Simulation summary

DFT (PBEsol) run on AgAlGaNi (space group P4mm) finished: volume = 13.9 Å³/atom